As measured, In2Se3 (hexagonal) has a formation enthalpy of -326 kJ/mol. When In2Se3 (space group Cc) is calculated with r2SCAN+rVV10, the formation energy per atom is -0.67 eV per atom.

We ran HSE06 on Tl4Br3Cl (space group P4/mmm) and found that its calculated smallest direct band-gap energy Eg,dir is 2.49 eV.

We ran r2SCAN with the coupling to phonons on Pt2PbBi (space group P-6m2) and found that its linear specific heat coefficient at the r2SCAN level is 5.96 mJ/(mol K²).

We ran r2SCAN+rVV10 on AsCa3Cl3 (space group Pm-3m) and found that its formation energy per atom is -2.36 eV per atom.

We ran HSE06 on CaCd2Sb2 (space group P-3m1) and found that its calculated smallest direct band-gap energy Eg,dir is 0.82 eV.

We ran r2SCAN on Ca2Co3NiB4 (space group C222) and found that its average volume per atom is 12.3 Å^3/atom.

We ran HSE06 with spin-orbit coupling on Hg2PbS3 (space group C2) and found that its single-axis share of the spin texture at the conduction band minimum in HSE06 is 98 %, its conduction-band-edge spin splitting calculated with HSE06 is 109 meV, its bandgap calculated using HSE06 with SOC is 1.89 eV, its HSE06 spin splitting at the valence band maximum is 17 meV, its HSE06 Rashba coefficient αR at the CBM is 1.04 eV Å and its overall weight of one spin axis in the CB-edge spin texture with the HSE06 hybrid functional is 74 %.

When Mg2SnO4 (space group P4122) (temperature: 300, bands: hse06, carriers: electrons, doping: 19) is calculated with strained cells' stresses (r2SCAN), the input longitudinal modulus for the AMSET calculation is 247 GPa.

When Ag3IrNb2S6 (space group R-3m) is calculated with r2SCAN+rVV10, averaged at 300 K, the ⟨mh*⟩ is 0.64 m_0.

When AcBr3 (space group P63/m) (temperature: 300) is calculated with Boltzmann equation in r2SCAN+rVV10, the r²SCAN+rVV10 κl,avg at T = 300 K is 1.64 W/(m·K).

We ran HSE06 on Na2O2Sn (space group C2/c) and found that its calculated smallest direct band-gap energy Eg,dir is 3.04 eV.

When BrGe2HO (space group Cm) is calculated with r2SCAN+rVV10, the formation energy per atom is -0.62 eV per atom.

When Ga2Pt (Fm-3m) is measured, the superconducting temperature is 1.8 K (CaF2 type). When fluorite-type Ga2Pt is calculated with anisotropic Eliashberg theory in PBEsol, the anisotropic Eliashberg Tc is 1.9 K.

We ran r2SCAN+rVV10, averaged at 300 K on ITl (space group Cmcm) and found that its ⟨mh*⟩ is 0.53 m_0.

When BeMoO4 (space group I-4) is calculated with r2SCAN, the average volume per atom is 19.1 Å^3/atom.

When AsCa3Sb (space group R-3) is calculated with r2SCAN, the formation energy per atom is -1.23 eV per atom.